a-InGaZnO4, Zn atom (neighbours O at 1.94, 1.97 and 2.06 Å; nearest metal Zn at 3.19 Å; 1.72 Å from the defect) at an O vacancy (charge +2; the missing O was bonded to 3 In and 1 Zn; nearest metals Zn at 1.7 Å, In at 2.2 Å, In at 2.3 Å, Ga at 3.1 Å and Ga at 3.3 Å) | DFT (r2SCAN) (remark: not checked against measurements; a learned potential made the glass; includes a lasting rearrangement of the glass; without the cell's charged background, about 0.2 eV higher per unit of positive charge; with the core hole its sign may differ) | initial-state ΔBE(Zn 1s) vs. the Zn mean in the defect-free film: 1.16 eV | initial-state ΔBE(Zn 1s) vs. the same atom without the defect: 0.70 eV
the product complex of the gas-phase ligand exchange SiF4 + Al(CH3)2Cl → SiClF3 + Al(CH3)2F, singlet | ωB97X-D3(BJ) | Al–F separation for the bond created by the reaction: 1.69 angstrom | Al-F Mayer bond order (bond formed by the reaction): 0.94
the reaction CCCC* → CCC* + C* on Al-terminated θ-CuAl2(001) | RPBE//rev-vdW-DF2 (remark: a much lower path may exist) | intrinsic activation energy of the surface step, from the adsorbed reactant: 1.53 eV
perovskite SrTiO3 with 1 Hf for Ti in 4 formula units, (001) film clamped to the lattice of SrVO3, space group P4 | DFT-LDA (remark: not checked against measurements; for one orientation of the dopants) | computed VBM–CBM gap: 2.2 eV
nitrogen at the coincidence-site-lattice interface between iridium (111) and nitrogen-terminated TiN(111), one solute atom per 1.02 nm², matched at 16:13 surface cells, rotated by 13.9°, TiN strained by 0.8% and 0.8% | DFT (PBEsol) (remark: the same calculation in r2SCAN missed its lab check; an idealized interface, with no sites tried inside the TiN) | effect of solute on work of separation, per solute atom, Rice-Wang (positive = cohesion-enhancing, negative = embrittling), Ir-side fracture surface carrying the solute: -2.28 eV
amorphous indium gallium zinc oxide with an atomic ratio of In:Ga:Zn = 3:2:1, O atom (bonded to 1 In and 2 Ga; 3.62 Å from the defect) at an O vacancy holding two H (charge 0; as two H on metals; the missing O was bonded to 2 In and 1 Zn; nearest metals In at 2.0 Å, Zn at 2.3 Å, In at 2.4 Å, Ga at 2.8 Å and Ga at 3.4 Å) | DFT (r2SCAN) (remark: not checked against measurements; a learned potential made the glass; with the core hole its sign may differ) | initial-state ΔBE(O 1s) vs. the O mean in the defect-free film: -0.44 eV | initial-state ΔBE(O 1s) vs. the same atom without the defect: 0.04 eV
gas-phase DEA reaction HCN + e⁻ → CN + H⁻, parent molecule: hydrogen cyanide | r2SCAN-D4//ωB97X-D3(BJ) (remark: not checked against measurements) | thermodynamic threshold energy at 0 K: 4.63 eV
hexagonal Ru (#194), solute Sn on the (0001) surface, unreconstructed, with the B step (close-packed, with a triangular microfacet), on the vicinal (01-19) surface with terraces 10.5 Å wide on average, between A and B steps in turn, one Sn per 8.1 Å of step, with Sn as an adatom on the terrace, in an fcc hollow | DFT (PBEsol) | z − z(unrelaxed terrace): 2.17 angstrom | d_min(Sn-Ru): 2.69 angstrom
the gas-phase dissociative ionization e⁻ + BCl(OiPr) → BCl⁺ + OiPr + 2 e⁻ | ωB97M-V//ωB97X-D3(BJ) (remark: not checked against measurements) | thermodynamic threshold energy at 0 K: 14.04 eV
pristine wurtzite ZnO(10-10), surface Zn atom (bonded to 3 O, and to N of the adsorbate; 0.1 Å above the adsorbate-free surface's top heavy atom) beside the adsorbed product of the step SiMe3(NMe2) → SiMe3* + NMe2*, coverage 0.75 per nm² | PBEsol ΔSCF on r2SCAN+rVV10 geometries (remark: its lab check passed, but had no case like this; its calibration, in a metal, may not carry over; the product may have lower forms) | Zn 2p3/2 core ionization energy (relative to the vacuum level of the surface with no adsorbate, calibrated using one experimental peak): 1025.97 eV
decomposition of chemisorbed or physisorbed SiF3 to surface-bound SiF2 and F on Co/Si-terminated CoSi(100) | harmonic transition-state theory on optB88-vdW//rev-vdW-DF2 (remark: the same calculation in rev-vdW-DF2 missed its lab check on barriers) | log10 kf(200 °C) in s⁻¹: 5.3 | log10 kf(300 °C) in s⁻¹: 6.5 | log10 kf(400 °C) in s⁻¹: 7.4 | log10 of the backward rate constant in site⁻¹ s⁻¹ at 300 °C and unit coverages: 10.8
cubic TaC, point defect Mo(Ta) | DFT (PBEsol) (remark: not checked against measurements) | isotropic elastic dipole (positive for lattice expansion): -3.0 eV
clean Cu(111) surface, O atom (bonded to H and C) of intact adsorbed ethylene glycol, coverage 1.14 per nm² | RPBE ΔSCF on r2SCAN+rVV10 geometries (remark: not checked against measurements) | core-level O 1s binding-energy shift (relative to O bonded to H and C in gaseous glycol, 1.43 Å from its heavy neighbour, after adding the adsorbate-free surface's work function): -1.96 eV
cubic Ir (#225), under a constant hydrostatic pressure of 8 GPa, in shear on (111) along [11-2], other stresses relaxed, stress and strain counted from the hydrostatic state | DFT (r2SCAN) | shear force per unit deformed area at 1.4% shear strain: 3.13 GPa | shear force per unit deformed area at 3.5% shear strain: 7.66 GPa | shear force per unit deformed area at 7% shear strain: 14.2 GPa | shear force per unit deformed area at 10.5% shear strain: 19.2 GPa
diamond cubic Si (#227), Pt(Si)–As(Si) pair, charge -1, spin 1, about C3v symmetry, nucleus: Si with 4 Si at 2.36 to 2.37 Å, 3.8 Å from the atom with the most spin, mean of 6 alike | hybrid DFT (HSE06) (remark: the ground state is unsure; sensitive to the k-mesh; rough, as it's sensitive to the k-mesh; the isotropic part lacks core polarization) | ²⁹Si HFC Axx (principal value of smallest magnitude): -17.8 MHz | middle principal silicon-29 HFC value by magnitude: -18.9 MHz | largest-magnitude principal component of A(²⁹Si): -24.0 MHz
gaseous Cp, name: cyclopentadienyl radical | ωB97M-V//ωB97X-D3(BJ) | C 2p weight in the excess-electron MO of the relaxed anion: 100 % | r_rms (added-electron orbital, anion at its optimized geometry): 1.8 angstrom
N vacancy near the interface of Si3N4 deposited on the polar faces of Al0.25Ga0.75N, 3.3 Å into the Al0.25Ga0.75N from interface 2, the N face, (000-1), of Al0.25Ga0.75N against Si3N4, at a site bonded to 1 Al + 3 Ga | TASK (remark: one site in one model; the same calculation in HSE06 missed its lab check) | effective Hubbard correlation energy U of the defect at charge +1: 2.61 eV | effective Hubbard correlation energy U of the defect at charge 0: -0.49 eV
free-standing (112) slab of tetragonal (P42/nmc) Hf0.5Zr0.5O2 with 4 cation layers, indexed on a 3.6 × 3.6 × 5.2 Å cell, Hf and Zr in alternate planes, bare | r2SCAN+rVV10 (remark: not checked against measurements; the film left that phase as it relaxed, and what it became depends on the search) | excess stress per surface in the direction of the 5.06 Å cell edge (positive values tensile): -6.64 N/m | excess in-plane normal force per unit width per face perpendicular to the 5.06 Å cell edge (positive in tension): 8.09 N/m | absolute in-plane excess shear stress per surface parallel to the 5.06 Å cell edge: 0.04 N/m
Ti3SiC2 (P63/mmc), Ru on Si's site | DFT (r2SCAN) | QTAIM atomic charge q(Ru): -1.19 e | local magnetic moment on Ru: 0.0 Bohr magnetons | V_rel: 6.2 Å^3 | d_min(Ru-Si): 2.71 angstrom | d_min(Ru-Ti): 2.76 angstrom
P-substituted 3C-SiC (F-43m, 0.926% of the Si sublattice, dopant concentration 4.5×10²⁰ cm⁻³), periodic array of neutral dopants, at the undoped r2SCAN lattice | DFT (r2SCAN) (remark: not checked against measurements) | spin-orbit correction to the Fermi energy measured from the conduction band minimum of the undoped host with rigid bands at the same electron density: -0.001 eV
the gas-phase dissociative electron attachment e⁻ + PtBr(CO) → Pt(CO)⁻ + Br | B2GP-PLYP-D3(BJ)//ωB97X-D3(BJ) (remark: not checked against measurements) | thermodynamic threshold energy at 0 K: 1.31 eV
the aqueous equilibrium [MoO2(C2O4)(H2O)2] + C2H2O4 ⇌ [MoO2(C2HO4)2(H2O)2], ligand, in any protonation state: oxalate | r2SCAN-D4/SMD//B3LYP-D4 with 12 explicit outer waters (remark: not checked against measurements, and ωB97M-V/SMD's mean absolute error on binding constants is 1.8 log units; a species often fell apart among outer waters) | base-10 logarithm of the equilibrium constant at 25 °C: -8.3
single Mo adatom on the Co(0001) surface alloy with 25 at.% Sn in the outermost layer | transition-state theory on RPBE (remark: not checked against measurements; the adatom is metastable, as it's lower once it enters or rearranges the surface; the added element's arrangement is assumed) | Γ_hop per path in the easiest direction at 25 °C: 0.12 s⁻¹ | Γ_hop per path in the easiest direction at 100 °C: 56 s⁻¹ | Γ_hop per path in the easiest direction at 250 °C: 61000 s⁻¹ | Γ_hop per path in the easiest direction at 400 °C: 2.9e+06 s⁻¹
the reaction TaNI* + H* → TaN* + HI* on N-terminated ε-TaN(10-11) | rev-vdW-DF2 (remark: this method missed its lab check; only an estimate, as no saddle converged) | activation barrier with respect to the separately adsorbed reactants: 2.65 eV
antipolar orthorhombic (Pbca) HfO2 with Si on 6.25% of the cation sites, clamped to the polar phase's (001) plane at -3% biaxial strain, in its own lowest orientation, one quasi-random Hf30Si2O64 cell | r2SCAN+rVV10 (remark: not checked against measurements) | smallest of the three pseudocubic lattice parameters: 4.838 angstrom | median of the three pseudocubic lattice parameters: 5.112 angstrom | length of the longest pseudocubic cell edge: 5.213 angstrom
H-covered Si(001)-2×1, with one C atom just under the site, reaction Si3H8(g) + H* → SiH3* + Si2H6(g) (exchange with a surface group; the molecule's Si atom gives one of its own H atoms to the leaving group, and takes the surface's) at a surface Si atom, 2.36 nm² cell | HSE06-D3(BJ)//r2SCAN+rVV10 (remark: not checked against measurements) | E_ads before reaction (negative = bound): -0.65 eV | reaction energy ΔE, separated reactants → separated products: -0.28 eV | E_rxn with the gaseous product still adsorbed, relative to the separated reactants: -0.59 eV | energy of desorption of the gaseous product: 0.31 eV
gaseous CFBrI, name: bromofluoroiodomethyl radical | B2GP-PLYP-D3(BJ)//ωB97X-D3(BJ) (remark: not checked against measurements) | first vertical ionization energy: 8.42 eV | EA_vert: 0.97 eV | EA_adiab: 2.34 eV | anion VDE: 3.32 eV
gas-phase DEA reaction AlBr3(CO) + e⁻ → AlBr2(CO) + Br⁻ | r2SCAN-D4//ωB97X-D3(BJ) (remark: not checked against measurements) | thermodynamic threshold energy at 0 K: 0.76 eV
bare RuAl(110) surface, C atom (in C8H12Pt; bonded to 3 H and C) of reacted Pt(MeCp)Me3 (split into C8H12Pt (on Al and Ru), CH3 (on Al and Ru) and H (on Ru)), coverage 1.00 per nm² | RPBE ΔSCF on r2SCAN+rVV10 geometries (remark: its lab check passed, but had no case like this; other products may be lower) | Fermi-referenced C 1s XPS binding energy calibrated to a single measured peak: 284.52 eV
the Ni vacancy on Si-terminated MnP-type NiSi(101), top atoms shifted to the lowest form found in the cut's own cell | r2SCAN + transition-state theory with r2SCAN vibrations (remark: this method missed its lab check on pure metals' adatoms; a lower path may exist; may depend on the cell's size; this form of the face wouldn't be stable in equilibrium) | log10 D of the defect itself, not weighted by its concentration, in cm²/s at 300 °C along [010]: -17.6
Hf0.5Zr0.5O2, tetragonal, S.G. P42/nmc, 12.5% of cation sites occupied by Ti, stress-free, one quasi-random Hf14Zr14Ti4O64 cell | DFT-LDA (remark: the same calculation in r2SCAN+rVV10 missed its lab check; the tetragonal cell is distorted, and is tetragonal only on average) | ΔE relative to the polar Pca2_1 phase: 28.6 meV per formula unit
Cl substituting for Al at the Σ7 (321)[-111] symmetric tilt grain boundary in CsCl-type NiAl, substituting on the most compressed Al site, one solute atom per 0.92 nm² | DFT (r2SCAN) (remark: not checked against measurements) | segregation energy relative to a substitutional site in bulk NiAl (negative = favorable segregation): -0.97 eV